DFT results

At the r²SCAN+rVV10 level, amorphous 86.4ZrO<sub>2</sub>–13.6La<sub>2</sub>O<sub>3</sub> (mol%) (remark: a learned potential made the glass) shows a density of 5.697 g/cm³, a Young's modulus of 127 GPa, a mean coordination of the cations of 6.63, a mean bond length of 2.228 Å and a formation energy of -3.71 eV/atom. At the r²SCAN+rVV10 level, a-As<sub>20</sub>In<sub>8</sub>Se<sub>46</sub>Te<sub>26</sub> (remark: a learned potential made the glass) shows a density of 5.034 g/cm³, a Young's modulus of 18.7 GPa, a mean coordination of 2.58, a mean bond length of 2.589 Å and a formation energy of -0.0845 eV/atom.